gaseous 4-NCC6H4NH2, name: 4-aminobenzonitrile / ωB97X-D3(BJ) / Hirshfeld group charge of NH$_2$ 0.08 e / lowest Hirshfeld charge on any C atom not bonded to H -0.02 e / highest Hirshfeld atomic charge of any C without C–H bonds 0.08 e / lowest sum of Hirshfeld atomic charges over one CH group -0.01 e / most positive Hirshfeld charge on a single CH group 0.04 e / Hirshfeld charge on the N atom not bonded to H -0.25 e